compound  space group  system  theory  result
NiPdIn2  Pmmm, #47  P4/mmm order  DFT-r2SCAN  volume 16.4 Å³ per atom
ZnPbTe2  P4/mmm  -  optB88-vdW  energy of formation -0.19 eV per atom
carbon diselenide  C2/c, #15  -  HSE06+D3(BJ)  calculated band gap 2.54 eV
BaScB2O6  R-3, #148  +1% uniaxial strain along [1-100]  DFT (LDA)  density of states within about 0.2 eV of the Fermi level 0.498 states/eV per atom